First-principles data

[HSE] Co3Fe4, (001) film, ~10 Å thick ({100} of the parent cubic lattice), outermost Fe replaced by Cr: net magnetization = 2.5 μB/atom
[r²SCAN] MnTlAsI6 (P312, no. 149), (11-20) surface plane, 3.7 Å thin film: net magnetization = 0.6 μB/atom
[HSE] CoCu2Sr2O2Se2 (I4/mmm, no. 139), (1 0 0) surface plane, 3.9 Å thin film: net magnetization = 0.3 μB/atom
[PBEsol+U] CsCl-type AlDy, (1 1 0) surface plane, 10.1 Å thin film (remark: doubtful: the cells may be in different spin or electronic states, so their differences needn't come from the stated change): net magnetization = 2.6 μB/atom
[r²SCAN] MnSnSe4 (C2/m), sheet, 2 layers: net magnetization = 0.5 μB/atom
[DFT-LDA] PtU (Cmcm, no. 63), (0 0 1) surface plane, 6.0 Å thin film: net magnetization = 0.6 μB/atom
[HSE] CsMnBr3 (P63/mmc), (10-10) surface, 13.1 Å film (remark: not the ground state): net magnetization = 1.0 μB/atom
[HSE] Ni2Fe, (001) film, ca. 9 Å thick, outermost iron exchanged for cobalt: net magnetization = 1.4 μB/atom